LuCoH3 (space group Cmcm), (100) surface, 3.5 Å film; WC; largest atomic spin magnetic moment: 0.925 μ_B
TaW$_2$S$_4$Se$_2$ (space group Cm), point defect V$_{\mathrm{S}}$[0] (site 2 of 4), vs. pure elements, 27 atoms/cell; HSE06+D3(BJ) (remark: doubtful: it includes the strain energy of another functional's geometry); E$_f$: 4.00 eV
TiMoSi (space group P-62m), (10-10) surface, 5.9 Å film; r²SCAN; E$_{vac}$ − E$_F$: 4.18 eV
Ti6Al2C (space group Fm-3m), (111) surface, 9.4 Å film; SevenNet-0 (machine-learned potential); surface energy γ: 1.60 J/m^2